Computed values

## InGaN<sub>2</sub> (Pmc2<sub>1</sub>, no. 26), Ga-site vacancy
r2SCAN with HSE06 band edges results
zero-phonon line for electron capture in charge state +2: 0.91 eV
Franck–Condon relaxation energy on electron trapping by the +2 charge state: 0.52 eV
average vibrational quantum for electron capture by a centre of charge +2: 55 meV
lower-bound estimate of the Huang–Rhys parameter S for electron trapping in charge state +2: 9.4
classical ΔE<sub>b</sub> for nonradiative electron capture at charge +2: 0.07 eV